Task: estimate the transition-state theory on HSE06-D3(BJ)//r2SCAN+rVV10 result for H2O adsorbed on a full inhibitor layer of 1,2,4-triazole (bound by triazole + OH* → C2H2N3* + H2O; 3.4 per nm²) on amorphous SiO₂ with 4.1 OH/nm² (supercell area 1.45 nm², p_gas = 10 Pa) (remark: r2SCAN+rVV10 missed its lab check on layers' densities and losses; one patch of a glass that a learned potential made; the slab has a lower form).
Answer: log10 of the equilibrium fractional coverage by the intact molecule, ignoring reactions (250 °C) -7.7